Crystal  Symmetry  Functional  Result
Mg$_{6}$AgZn$_{5}$  Cmmm  DFT (r2SCAN)  mean Bader effective charge Q$_{B}$ of Mg 1.55 e; mean Bader effective charge Q$_{B}$ of Ag -1.77 e; mean Bader effective charge Q$_{B}$ of Zn -1.50 e
Mo$_{5}$CoRh$_{6}$  Immm  DFT (r2SCAN)  mean Bader effective charge Q$_{B}$ of Mo 0.72 e; mean Bader effective charge Q$_{B}$ of Co 0.19 e; mean Bader effective charge Q$_{B}$ of Rh -0.63 e
PrFe$_{2}$Si$_{2}$  I4/mmm  DFT (r2SCAN)  mean Bader effective charge Q$_{B}$ of Pr 1.49 e; mean Bader effective charge Q$_{B}$ of Fe 0.08 e; mean Bader effective charge Q$_{B}$ of Si -0.83 e
Hg2AsCl2  C2/m  r2SCAN+rVV10  mean Bader effective charge Q$_{B}$ of Hg 0.54 e; mean Bader effective charge Q$_{B}$ of As 0.08 e; mean Bader effective charge Q$_{B}$ of Cl -0.58 e
Zr3Ni3As4  I-43d  DFT (r2SCAN)  mean Bader effective charge Q$_{B}$ of Zr 1.73 e; mean Bader effective charge Q$_{B}$ of Ni -0.55 e; mean Bader effective charge Q$_{B}$ of As -0.89 e
Au$_{5}$Ge  C2  DFT (r2SCAN)  mean Bader effective charge Q$_{B}$ of Au -0.10 e; mean Bader effective charge Q$_{B}$ of Ge 0.52 e
KSr$_{2}$YI$_{8}$  P2/m  r2SCAN+rVV10  mean Bader effective charge Q$_{B}$ of K 0.82 e; mean Bader effective charge Q$_{B}$ of Sr 1.56 e; mean Bader effective charge Q$_{B}$ of Y 2.00 e; mean Bader effective charge Q$_{B}$ of I -0.74 e
Ca11GaSb9  Iba2  r2SCAN+rVV10  mean Bader effective charge Q$_{B}$ of Ca 1.39 e; mean Bader effective charge Q$_{B}$ of Ga 0.07 e; mean Bader effective charge Q$_{B}$ of Sb -1.71 e
Ba$_{2}$ZnGa$_{3}$  Cm  DFT (r2SCAN)  mean Bader effective charge Q$_{B}$ of Ba 1.13 e; mean Bader effective charge Q$_{B}$ of Zn -0.40 e; mean Bader effective charge Q$_{B}$ of Ga -0.62 e
Li6Be3(BO3)4  P-1  DFT (r2SCAN)  mean Bader effective charge Q$_{B}$ of Li 0.90 e; mean Bader effective charge Q$_{B}$ of Be 1.76 e; mean Bader effective charge Q$_{B}$ of B 2.42 e; mean Bader effective charge Q$_{B}$ of O -1.70 e
BaCu$_{2}$MnBr$_{8}$  C2/m  r2SCAN+U+rVV10  mean Bader effective charge Q$_{B}$ of Ba 1.60 e; mean Bader effective charge Q$_{B}$ of Cu 0.78 e; mean Bader effective charge Q$_{B}$ of Mn 1.38 e; mean Bader effective charge Q$_{B}$ of Br -0.57 e
LaPdAu$_{2}$  Cmcm  DFT (r2SCAN)  mean Bader effective charge Q$_{B}$ of La 1.69 e; mean Bader effective charge Q$_{B}$ of Pd -0.38 e; mean Bader effective charge Q$_{B}$ of Au -0.65 e
Ba3Rh2Bi4  C2/m  r2SCAN+rVV10  mean Bader effective charge Q$_{B}$ of Ba 1.22 e; mean Bader effective charge Q$_{B}$ of Rh -0.66 e; mean Bader effective charge Q$_{B}$ of Bi -0.58 e
LaCuSb  P-6m2  DFT (r2SCAN)  mean Bader effective charge Q$_{B}$ of La 1.51 e; mean Bader effective charge Q$_{B}$ of Cu -0.50 e; mean Bader effective charge Q$_{B}$ of Sb -1.01 e
MgZr$_{4}$Cu  P4/mmm  DFT (r2SCAN)  mean Bader effective charge Q$_{B}$ of Mg 1.00 e; mean Bader effective charge Q$_{B}$ of Zr 0.07 e; mean Bader effective charge Q$_{B}$ of Cu -1.28 e
Y4TeSeS2  P2/m  DFT (r2SCAN)  mean Bader effective charge Q$_{B}$ of Y 1.68 e; mean Bader effective charge Q$_{B}$ of Te -1.45 e; mean Bader effective charge Q$_{B}$ of Se -1.53 e; mean Bader effective charge Q$_{B}$ of S -1.86 e
Sr$_{2}$Pt$_{6}$BP  R-3m  DFT (r2SCAN)  mean Bader effective charge Q$_{B}$ of Sr 1.43 e; mean Bader effective charge Q$_{B}$ of Pt -0.51 e; mean Bader effective charge Q$_{B}$ of B 0.21 e; mean Bader effective charge Q$_{B}$ of P 0.00 e
KNaAgCl$_{3}$  P2$_{1}$/m  r2SCAN+rVV10  mean Bader effective charge Q$_{B}$ of K 0.86 e; mean Bader effective charge Q$_{B}$ of Na 0.88 e; mean Bader effective charge Q$_{B}$ of Ag 0.51 e; mean Bader effective charge Q$_{B}$ of Cl -0.75 e
BrCl  Cmcm  r2SCAN+rVV10  mean Bader effective charge Q$_{B}$ of Br 0.19 e; mean Bader effective charge Q$_{B}$ of Cl -0.19 e
TmPtAl  Pnma  DFT (r2SCAN)  mean Bader effective charge Q$_{B}$ of Tm 1.63 e; mean Bader effective charge Q$_{B}$ of Pt -3.21 e; mean Bader effective charge Q$_{B}$ of Al 1.57 e
PaTlS₃  R3̄  r2SCAN+rVV10  mean Bader effective charge Q$_{B}$ of Tl 0.68 e; mean Bader effective charge Q$_{B}$ of Pa 2.35 e; mean Bader effective charge Q$_{B}$ of S -1.01 e
FeSn$_{2}$F$_{11}$  Ibam  r2SCAN+U  mean Bader effective charge Q$_{B}$ of Fe 2.22 e; mean Bader effective charge Q$_{B}$ of Sn 2.91 e; mean Bader effective charge Q$_{B}$ of F -0.73 e
ZrI3  P63/mcm  r2SCAN+rVV10  mean Bader effective charge Q$_{B}$ of Zr 1.68 e; mean Bader effective charge Q$_{B}$ of I -0.56 e
C32H30Ag2N4O8  P-1  r2SCAN+rVV10  mean Bader effective charge Q$_{B}$ of Ag 0.64 e; mean Bader effective charge Q$_{B}$ of C 0.22 e; mean Bader effective charge Q$_{B}$ of O -1.27 e; mean Bader effective charge Q$_{B}$ of N -1.30 e; mean Bader effective charge Q$_{B}$ of H 0.24 e
C$_{18}$H$_{12}$N$_{2}$O$_{2}$Pt  P2$_{1}$/c  r2SCAN+rVV10  mean Bader effective charge Q$_{B}$ of N -1.28 e; mean Bader effective charge Q$_{B}$ of H 0.07 e; mean Bader effective charge Q$_{B}$ of Pt 0.91 e; mean Bader effective charge Q$_{B}$ of C 0.17 e; mean Bader effective charge Q$_{B}$ of O -1.12 e
MgSiB  R3m  DFT (r2SCAN)  mean Bader effective charge Q$_{B}$ of Mg 1.62 e; mean Bader effective charge Q$_{B}$ of Si 1.06 e; mean Bader effective charge Q$_{B}$ of B -2.69 e
ordered Rb₀.₁₂₅Li₀.₈₇₅Ge  P6₃mc  DFT (r2SCAN)  mean Bader effective charge Q$_{B}$ of Rb 0.77 e; mean Bader effective charge Q$_{B}$ of Li 0.87 e; mean Bader effective charge Q$_{B}$ of Ge -0.86 e
Sr$_{2}$Ag$_{2}$Al  Fdd2  DFT (r2SCAN)  mean Bader effective charge Q$_{B}$ of Sr 1.30 e; mean Bader effective charge Q$_{B}$ of Ag -1.31 e; mean Bader effective charge Q$_{B}$ of Al 0.01 e
CdI2-type MgCl$_{2}$  -  r2SCAN+rVV10  mean Bader effective charge Q$_{B}$ of Mg 1.74 e; mean Bader effective charge Q$_{B}$ of Cl -0.87 e
Pt$_{4}$Ag  R-3m  DFT (r2SCAN)  mean Bader effective charge Q$_{B}$ of Pt -0.05 e; mean Bader effective charge Q$_{B}$ of Ag 0.21 e
ScMgPt$_{6}$  P4/mmm  DFT (r2SCAN)  mean Bader effective charge Q$_{B}$ of Sc 1.71 e; mean Bader effective charge Q$_{B}$ of Mg 1.66 e; mean Bader effective charge Q$_{B}$ of Pt -0.56 e
TiMnFeSn  F-43m  DFT (r2SCAN)  mean Bader effective charge Q$_{B}$ of Ti 1.07 e; mean Bader effective charge Q$_{B}$ of Mn -0.04 e; mean Bader effective charge Q$_{B}$ of Fe -0.38 e; mean Bader effective charge Q$_{B}$ of Sn -0.65 e